Computed values

adsorbate-free monoclinic HfO2(-111), recoil ejection of Hf from the surface, one run with a 28.91 eV kick on the Hf atom 0.91 Å under the highest atom, 6-fold Hf-O bonded to the surface, 25° from the outward normal at a random open azimuth, 1.31 nm² surface cell at 0 K by r2SCAN molecular dynamics (remark: may be off, as the trajectory didn't conserve energy well) -> angle of its flight from the normal (as the HfO2 comes clear) 64 degrees, kinetic energy of its lateral motion (as the HfO2 comes clear) 3.06 eV, kinetic energy of its rotation and vibration (as the HfO2 comes clear) 1.53 eV, kinetic energy of the slab (as the HfO2 comes clear) 3.84 eV, largest displacement in the slab (as the HfO2 comes clear) 3.91 Å